Calculated properties

With r2SCAN, we obtain for Ti2W4Al2C5 (space group R3m) a magnetic moment of 0.0 μB/atom.
Calculations on ThPt3Al2 (space group P6/mmm) with r2SCAN+rVV10 yield a magnetic moment of 0.0 μB/atom.
Calculations on RhTaO4 (space group I4_1md) with r2SCAN yield a magnetic moment of 0.0 μB/atom.
Calculations on La2NiGa3 (space group P6/mmm) with r2SCAN yield a magnetic moment of 0.0 μB/atom.
Calculations on CaLuO(BO3) (space group Pnma) with r2SCAN+rVV10 yield a magnetic moment of 0.0 μB/atom.
With PBE, we obtain for LaCo2Ge2 (space group I4/mmm) a magnetic moment of 0.0 μB/atom.
With r2SCAN, we obtain for WIr2 (space group Cmcm) a magnetic moment of 0.0 μB/atom.
With r2SCAN, we obtain for Pd5AlP (space group P4/mmm) a magnetic moment of 0.0 μB/atom.